PET-OMat-S (machine-learned potential) run on Sr2PtAuN (space group P4/mmm) finished: ΔHf = -0.74 eV/atom
GW (G0W0 from HSE06) run on Zn2HgS2Te (space group P3m1) finished: calculated lowest direct bandgap = 0.995 eV
DFT (PBEsol) run on ScCaB4 (space group P6/mmm) finished: mean atomic volume = 10.8 Å³ per atom
DFT (PBEsol) run on SnAuW4C2 (space group P-6m2) (remark: without LO-TO splitting) finished: top zone-centre optical mode = 670 cm⁻¹
r2SCAN+D3(BJ) run on PdS2Cl6 (space group P-1), at 4 GPa finished: mean atomic volume = 21.3 Å³ per atom
r2SCAN+D4 run on In3Al2N2P3 (space group R3m), -1.2% uniaxial strain along [1-100] finished: mean atomic volume = 19.0 Å³ per atom
DFT-LDA run on Ta2ZrC2 (space group Immm) finished: average DOS within approximately ±0.2 eV of the Fermi level = 0.317 states/eV per atom
HSE06 hybrid DFT run on AlAgGeSeS3 (space group P1) finished: E_mix (ref. AgAlGeSe4 and AgAlGeS4, both I-4) = 3.030 meV per atom